Computed values

formula, symmetry, theory, remark, computed energy gap [eV]
Li4FeAlO6, #5, HSE06 hybrid DFT, -, 2.84
ScMg2Zn3, #123, r2SCAN meta-GGA, -, 0.00
Na2CrF5, #15, HSE06 hybrid DFT, -, 4.94
Na4ZnTeO6, #5, HSE06 hybrid DFT, -, 4.05
Ba20Ru11IrO48, #6, HSE06 hybrid DFT, -, 1.53
SmCuSi, #194, HSE06 hybrid DFT, 4f levels left out, 0.00
LiZrRhGe, F-43m, r2SCAN meta-GGA, -, 1.73
Ba9Ca3La4Fe8O30, P1, HSE06 hybrid DFT, -, 3.78